First-principles data

HSE06 predicts that hexagonal cesium arsenide (Cs₃As) in P6₃cm has a theoretical minimum vertical gap between the valence and conduction bands of 0.51 eV.